Calculated properties

Calculations on amorphous Zn78Ga12W10 oxide with r2SCAN+rVV10 (remark: a learned potential made the glass) yield a density ρ of 5.860 g/cc, a Young's modulus E of 84.6 GPa, an average coordination number of the cations of 4.41, an average nearest-neighbor bond length of 1.963 Å and a ΔEf of -1.74 eV atom⁻¹.

Calculations on amorphous Si58B33Ti9 oxide with r2SCAN with HSE06's shift (remark: a learned potential made the glass) yield a n(633 nm) of 1.517.

With r2SCAN+rVV10, we obtain for amorphous Zr0.55Bi0.45Ox (remark: a learned potential made the glass) a density ρ of 7.006 g/cc, a Young's modulus E of 83.5 GPa, an average coordination number of the cations of 5.83, an average nearest-neighbor bond length of 2.191 Å and a ΔEf of -2.69 eV atom⁻¹.

Calculations on amorphous Ge–As–Te (30 at.% Ge, 33 at.% As and 37 at.% Te) with r²SCAN (remark: a learned potential made the glass) yield a static relative permittivity of 23.6.

With r²SCAN, we obtain for amorphous Zr50Pb25Ti25 oxide (remark: a learned potential made the glass) a static relative permittivity of 23.9.

Calculations on amorphous Zr0.56Bi0.32Ti0.12Ox with r2SCAN+rVV10 (remark: a learned potential made the glass) yield a density ρ of 6.559 g/cc, a Young's modulus E of 103 GPa, an average coordination number of the cations of 6.08, an average nearest-neighbor bond length of 2.164 Å and a ΔEf of -2.96 eV atom⁻¹.

With r²SCAN, we obtain for amorphous Fe–Co–P (82 at.% Fe, 8 at.% Co and 10 at.% P) (remark: a learned potential made the glass) a density ρ of 7.440 g/cc, an average CN of 12.6, an average nearest-neighbor bond length of 2.578 Å and a ΔEf of 0.000378 eV atom⁻¹.

Calculations on amorphous Hf-Lu-O-N (cation ratio Hf:Lu = 67:33, N/(N+O) = 0.34) with r²SCAN (remark: a learned potential made the glass) yield a static relative permittivity of 21.6.

Calculations on amorphous Ga–Ge–Si–S (15 at.% Ga, 20 at.% Ge, 20 at.% Si and 45 at.% S) with r2SCAN+D3 (remark: a learned potential made the glass) yield a formation energy E_f of -0.333 eV atom⁻¹.

With r2SCAN with HSE06's shift, we obtain for amorphous Sn79Hf21 oxide (remark: a learned potential made the glass) a n(633 nm) of 2.067.

With r²SCAN, we obtain for amorphous Si-Al-Y-O-N (cation ratio Si:Al:Y = 50:25:25, N/(N+O) = 0.35) (remark: a learned potential made the glass) a static relative permittivity of 10.6.

Calculations on amorphous Ag–Sb–Se (5 at.% Ag, 45 at.% Sb and 50 at.% Se) with r2SCAN+rVV10 (remark: a learned potential made the glass) yield a density ρ of 5.500 g/cc, a Young's modulus E of 21.7 GPa, an average CN of 2.83, an average nearest-neighbor bond length of 2.697 Å and a ΔEf of -0.126 eV atom⁻¹.

Calculations on amorphous Si–C–O–H (11 at.% Si, 33 at.% C, 6 at.% O and 50 at.% H, mass density 2.115 g cm⁻³) with r2SCAN+rVV10 (remark: a learned potential made the glass) yield a Young's modulus E of 115 GPa, an average nearest-neighbor bond length of 1.698 Å, a ΔEf of -0.211 eV atom⁻¹ and a hydrostatic pressure P of 13 GPa.

Calculations on amorphous Fe–Al–Cr–B (63 at.% Fe, 15 at.% Al, 6 at.% Cr and 16 at.% B) with r²SCAN (remark: a learned potential made the glass) yield a density ρ of 6.489 g/cc, an average CN of 12.2, an average nearest-neighbor bond length of 2.512 Å and a ΔEf of 0.00952 eV atom⁻¹.

With r²SCAN, we obtain for amorphous Ge23Sb21S30Se26 (remark: a learned potential made the glass) a static relative permittivity of 15.7.

Calculations on amorphous Al50La36Si14 oxide with r²SCAN (remark: a learned potential made the glass) yield a formation energy E_f of -3.346 eV atom⁻¹.

Calculations on amorphous H42B27N23C8 at 1.964 g/cm³ with r2SCAN with HSE06's shift (remark: a learned potential made the glass; this method failed a lab check: refractive index) yield a n(633 nm) of 1.977.

With r²SCAN, we obtain for amorphous copper-lanthanum (75 at.% Cu and 25 at.% La) (remark: a learned potential made the glass) a density ρ of 7.609 g/cc, an average CN of 11.4, an average nearest-neighbor bond length of 2.879 Å and a ΔEf of -0.0909 eV atom⁻¹.

With r2SCAN with HSE06's shift, we obtain for amorphous Si58B42 oxide (remark: a learned potential made the glass) a theoretical Tauc gap of 8.33 eV and a n(633 nm) of 1.476.

With r2SCAN with HSE06's shift, we obtain for amorphous B–C–N (5 at.% B, 90 at.% C and 5 at.% N, mass density 3.268 g cm⁻³) (remark: a learned potential made the glass; this method failed a lab check: refractive index) a n(633 nm) of 2.610.

Calculations on amorphous Si63B37 oxide with r²SCAN (remark: a learned potential made the glass) yield a static relative permittivity of 3.61.

With r2SCAN with HSE06's shift, we obtain for amorphous Ge–Si–Te–S (8 at.% Ge, 14 at.% Si, 42 at.% Te and 36 at.% S) (remark: a learned potential made the glass) a n(1550 nm) of 2.997.

With r2SCAN with HSE06's shift, we obtain for amorphous Si–Te (12 at.% Si and 88 at.% Te) (remark: a learned potential made the glass) a n(1550 nm) of 4.280.

Calculations on amorphous As25Ge20Ga15S40 with HSE (remark: a learned potential made the glass) yield a theoretical bandgap without tail states of 2.14 eV.